Calculated properties

Q: What does HSE06 ΔSCF on r2SCAN+rVV10 geometries give for a surface Hf atom (bonded to 5 O, and to F of the adsorbate; 0.9 Å below the adsorbate-free surface's top heavy atom) beside intact adsorbed SF6 on pristine monoclinic HfO2(001) (adsorbed at a surface density of 0.95 × 10¹⁴ per cm²) (remark: its lab check passed, but had no case like this; the surface is metastable, as it has a lower form; its calibration, in a metal, may not carry over; less sure for a transition metal in a compound)?
A: The BE(Hf 4f7/2) relative to E_vac of the surface prior to adsorption (single-line experimental calibration) is 22.23 eV.